r2SCAN+U predicts that MnRuO3 in R-3 has a largest atomic moment of 3.93 μB, a magnetisation of 0.64 T, a size of the spin polarisation at Fermi level of 100 % and a lead of parallel spins over the best other order of 40.2 meV per magnetic atom.

r²SCAN predicts that LaNiMn2O6 in Immm has a largest atomic moment of 2.88 μB, a magnetisation of 0.00 T, a size of the spin polarisation at Fermi level of 0.0 % and a lead of parallel spins over the best other order of -27 meV per magnetic atom.

r2SCAN+U predicts that K₂VF₄ in No. 139 has a largest atomic moment of 2.24 μB, a magnetisation of 0.00 T and a lead of parallel spins over the best other order of -27 meV per magnetic atom.

r2SCAN+U gives CuNiF₅ in No. 15 a largest atomic moment of 1.69 μB, a magnetisation of 0.00 T and a lead of parallel spins over the best other order of -105 meV per magnetic atom.